DFT results

When a surface Hf atom (bonded to 6 O, and to C of the adsorbate; 1.4 Å below the adsorbate-free surface's top heavy atom) beside intact adsorbed AlMe3 on amorphous HfO₂ with a surface OH density of 6.7 nm⁻² (surface coverage 0.84 nm⁻²) is calculated with HSE06 ΔSCF on r²SCAN+rVV10 geometries (remark: its lab check passed, but had no case like this; one small patch, and a learned potential made the glass; a bond of the surface opens; less sure for a transition metal in a compound), the XPS chemical shift of Hf 4f7/2 from the substrate component is 0.93 eV.